DFT results

PET-OMat-S (machine-learned potential) run on InNaO in P4/mmm, +1% biaxial strain in the (001) plane finished: E(ε) − E(0) = 0.942 meV per atom, half-trace of the in-plane stress tensor (compression negative) = 0.825 GPa